Simulation summary

L12 Fe₃Ga, -1% (001) biaxial strain by HSE03 -> lowest zone-center optical phonon frequency (negative if imaginary) 179.2 1/cm
orthorhombic Ag₂AlGaO₄ (Pmma) by DFT (PBEsol) -> lowest zone-center optical phonon frequency (negative if imaginary) 42.59 1/cm
BaPdSnSi2 (I4mm) by r2SCAN meta-GGA -> lowest zone-center optical phonon frequency (negative if imaginary) 87.27 1/cm
orthorhombic GeSi₂ (Imma), uniaxial strain ε = +0.5% along [010] by DFT (PBEsol) -> lowest zone-center optical phonon frequency (negative if imaginary) 97.57 1/cm, directionally averaged lattice thermal conductivity κL at 300 K 46.26 W m-1 K-1, isotopically pure lattice thermal conductivity κ_pure at 300 K, averaged over x, y and z 51.26 W m-1 K-1
NaTl3Br4 (Cmmm), +1% uniaxial strain along [010] by r2SCAN meta-GGA -> lowest zone-center optical phonon frequency (negative if imaginary) 22.90 1/cm, mean clamped-ion dielectric constant 4.100, zero-frequency electronic refractive index (directional average) 2.025
tetragonal Cu₂SrTe₂ (I4/mmm), uniaxial strain ε = +1.2% along [100] by PET-MAD-S 1.6+D3(BJ) (machine-learned potential) -> lowest zone-center optical phonon frequency (negative if imaginary) 46.73 1/cm
orthorhombic Bi₂Ga₃InP₂ (Amm2) by r2SCAN meta-GGA -> lowest zone-center optical phonon frequency (negative if imaginary) 34.10 1/cm
Ba2Tl2O5 (Ima2), +2.4% biaxial strain in the (001) plane, other dimensions held by r2SCAN meta-GGA -> lowest zone-center optical phonon frequency (negative if imaginary) -346.2 1/cm
Na2TlPO4 (Imm2) by r2SCAN meta-GGA -> lowest zone-center optical phonon frequency (negative if imaginary) -110.3 1/cm, mean clamped-ion dielectric constant 3.116, zero-frequency electronic refractive index (directional average) 1.765
trigonal Al₂As₃B₄Sb₃ (P3m1), fixed Ga₂B₄As₃Sb₃ cell by DFT (PBEsol) -> lowest zone-center optical phonon frequency (negative if imaginary) 47.86 1/cm
rhombohedral CS₁₄ (R3̄m), P = 4.5 GPa by r2SCAN+D3(BJ) -> lowest zone-center optical phonon frequency (negative if imaginary) 37.22 1/cm
tetragonal AlAs₂B (P4̄m2), (001) plane strained biaxially by +1.5%, remaining dimensions unchanged by DFT (PBEsol) -> lowest zone-center optical phonon frequency (negative if imaginary) 75.51 1/cm